r2SCAN+rVV10 run on ZnSiO₃ (zinc metasilicate) (space group R-3) finished: calculated least direct gap = 4.24 eV